DFT results

FeGa [R-3m]
functional: N12
remark: doubtful: it includes the strain energy of another functional's geometry
heat of formation: -0.28 eV per atom

Sr4As2Te [Fd-3m]
functional: r²SCAN
heat of formation: -1.48 eV per atom